Simulation summary

Task: estimate the RPBE ΔSCF on r²SCAN+rVV10 geometries result for a surface W atom (bonded to H and 10 W, and to C of the adsorbate; level with the adsorbate-free surface's top heavy atom) beside intact adsorbed butanal on bare W(110) (coverage 0.88 per nm²) (remark: its lab check passed, but had no case like this).
Answer: E$_{B}$(W 4f7/2) (E$_{F}$ = 0, calibrated to one experimental line) 31.22 eV and W 4f7/2 relative binding energy (substrate line set to zero) -0.17 eV